Calculated properties

When 4H-Ge (space group P63/mmc) (+3% shear strain between [0001] and [11-20]) is calculated with optB88-vdW (remark: doubtful: differences from other cells or methods may come from unequal k-meshes, smearings or other settings; without LO-TO splitting), the maximum zone-center phonon frequency (no LO-TO splitting) is 273 cm^-1. Measurements on unstrained Ge (diamond type, Fd-3m) find a highest zone-centre phonon of 301 cm⁻¹ (Raman scattering).
We ran r2SCAN on AuCu2GeTe4 (space group I-42m) (+1% (001) biaxial strain) and found that its lattice parameter a is 6.119 Å, its c is 11.78 Å, its ρ is 6.829 g/cc, its nearest-neighbor distance averaged over all atoms is 2.588 Å, its shortest Te nearest-neighbour distance is 2.558 Å and its maximum first-shell bond length around tellurium is 2.711 Å.